{"formula": "Lu2Sc6SbAs7", "sg": "No. 44", "xc": "PET-MAD-S 1.6 (machine-learned potential)", "enthalpy of formation [eV per atom]": -1.55}
{"formula": "Ru5Ni2Ge4", "sg": "No. 156", "xc": "MACE-MPA-0 (machine-learned potential)", "enthalpy of formation [eV per atom]": -0.08}
{"formula": "BaMoSe3", "sg": "No. 221", "xc": "PBEsol", "enthalpy of formation [eV per atom]": -0.86}
{"formula": "LaNiSb2", "sg": "P4/nmm", "xc": "optB88-vdW", "remark": "doubtful: it includes the strain energy of another functional's geometry", "enthalpy of formation [eV per atom]": -0.71}
{"formula": "Rh4Ru5", "sg": "No. 139", "xc": "PBEsol", "enthalpy of formation [eV per atom]": 0.03}
{"formula": "GeNbF6", "sg": "No. 225", "xc": "PET-MAD-S 1.6 (machine-learned potential)", "enthalpy of formation [eV per atom]": -2.71}
{"formula": "Ca2Ni3Ga", "sg": "No. 166", "xc": "HSE06", "enthalpy of formation [eV per atom]": -0.26}
{"formula": "Pb2Mg6Se4Te3S", "sg": "No. 42", "xc": "WC", "remark": "doubtful: it includes the strain energy of another functional's geometry", "enthalpy of formation [eV per atom]": -0.86}
{"formula": "Co6NiTa2Sn2", "sg": "P3m1", "xc": "vdW-DF-C09", "remark": "doubtful: it includes the strain energy of another functional's geometry", "enthalpy of formation [eV per atom]": 0.02}
{"formula": "In5B3As5Sb3", "sg": "No. 160", "xc": "LDA", "remark": "doubtful: it includes the strain energy of another functional's geometry", "enthalpy of formation [eV per atom]": 0.34}
{"formula": "Pd3In2Sn3", "sg": "No. 166", "xc": "PBEsol", "enthalpy of formation [eV per atom]": -0.20}
{"formula": "MgHg3SeTe3", "sg": "No. 160", "xc": "LDA", "enthalpy of formation [eV per atom]": -0.37}
{"formula": "TaSn3Se8", "sg": "No. 156", "xc": "MS1", "remark": "doubtful: it includes the strain energy of another functional's geometry", "enthalpy of formation [eV per atom]": -0.39}
{"formula": "Y4Hf3Ge3O18", "sg": "Cm", "xc": "r2SCAN+rVV10", "remark": "doubtful: it includes the strain energy of another functional's geometry", "enthalpy of formation [eV per atom]": -3.20}
{"formula": "Mg4TiSnO8", "sg": "P-1", "xc": "r2SCAN", "enthalpy of formation [eV per atom]": -2.78}
{"formula": "CrRhPd6", "sg": "No. 123", "xc": "SevenNet-l3i5 (machine-learned potential)", "enthalpy of formation [eV per atom]": -0.01}
{"formula": "In4GaAlAs6", "sg": "No. 8", "xc": "TPSS", "enthalpy of formation [eV per atom]": -0.26}
{"formula": "C16H8Br2N2O2", "sg": "No. 14", "xc": "LDA", "remark": "doubtful: it includes the strain energy of another functional's geometry", "enthalpy of formation [eV per atom]": -0.16}
{"formula": "Ti6VCrMn8", "sg": "I4/mmm", "xc": "PET-OMat-S (machine-learned potential)", "enthalpy of formation [eV per atom]": -0.27}
{"formula": "Ba4SbTe2I", "sg": "No. 139", "xc": "r2SCAN", "enthalpy of formation [eV per atom]": -1.92}
{"formula": "Fe3CoNi12", "sg": "No. 123", "xc": "PBEsol", "enthalpy of formation [eV per atom]": -0.05}
{"formula": "Ba2Ir2Al7Ga", "sg": "No. 10", "xc": "PBEsol", "enthalpy of formation [eV per atom]": -0.51}
{"formula": "MoPt3", "sg": "No. 59", "xc": "vdW-DF", "enthalpy of formation [eV per atom]": -0.27}
{"formula": "Ag3CoCu6Al2", "sg": "No. 8", "xc": "HSE06", "enthalpy of formation [eV per atom]": -0.05}
{"formula": "Ga2AsSb", "sg": "No. 39", "xc": "MACE-MPA-0 (machine-learned potential)", "enthalpy of formation [eV per atom]": -0.23}
{"formula": "BaSnBi2", "sg": "Cmcm", "xc": "HSE06", "remark": "doubtful: it includes the strain energy of another functional's geometry", "enthalpy of formation [eV per atom]": -0.45}
{"formula": "Rb2Sc2Bi2Se", "sg": "No. 139", "xc": "r2SCAN", "enthalpy of formation [eV per atom]": -1.04}
{"formula": "W4NiGaS8", "sg": "No. 216", "xc": "HSE06", "remark": "doubtful: it includes the strain energy of another functional's geometry", "enthalpy of formation [eV per atom]": -0.65}
{"formula": "Hf2Ru", "sg": "No. 139", "xc": "PBEsol", "enthalpy of formation [eV per atom]": -0.45}
{"formula": "Ag2ZnGeS2Se2", "sg": "Fmm2", "xc": "SevenNet-l3i5 (machine-learned potential)", "enthalpy of formation [eV per atom]": -0.33}
{"formula": "Cd2HfZrN4", "sg": "No. 74", "case": "Imma-type order, 46% pairs of dissimilar atoms", "xc": "LDA", "remark": "doubtful: it includes the strain energy of another functional's geometry", "enthalpy of formation [eV per atom]": -1.25}
{"formula": "EuPd3B", "sg": "No. 221", "xc": "PBEsol", "enthalpy of formation [eV per atom]": -0.53}